First-principles data

Formula & Symmetry & Case & Method & Remark & Formation energy with Fermi level at valence band top (charge -1) [eV] & Formation energy with Fermi level in mid gap [eV] \\
\hline
zinc-blende InAs & F-43m & Mg on In's site, in the growth that favours it most, with chemical potentials relative to the elements of -1.26 eV for Mg and -0.66 eV for In & r²SCAN+rVV10 with HSE06 band edges & not checked against measurements & 0.86 & 0.65 \\